DFT results

| crystal | symmetry | method | result |
|---|---|---|---|
| SnIn2CoO6 | R3, No. 146 | r2SCAN+U | rms displacement along one axis at 0 K (Co) 0.041 Å; rms displacement along one axis at 0 K (In) 0.033 Å; rms displacement along one axis at 0 K (Sn) 0.030 Å; rms displacement along one axis at 0 K (O) 0.053 Å |
| calcium nitride | Ia-3, No. 206 | r²SCAN | rms displacement along one axis at 0 K (Ca) 0.048 Å; rms displacement along one axis at 0 K (N) 0.062 Å |
| Bi2GeO5 | Cmc21 | r²SCAN | rms displacement along one axis at 0 K (Bi) 0.032 Å; rms displacement along one axis at 0 K (Ge) 0.036 Å; rms displacement along one axis at 0 K (O) 0.062 Å |
| ordered InAs0.5P0.5 | I-42d, No. 122 | r2SCAN+rVV10 | rms displacement along one axis at 0 K (In) 0.041 Å; rms displacement along one axis at 0 K (As) 0.042 Å; rms displacement along one axis at 0 K (P) 0.050 Å |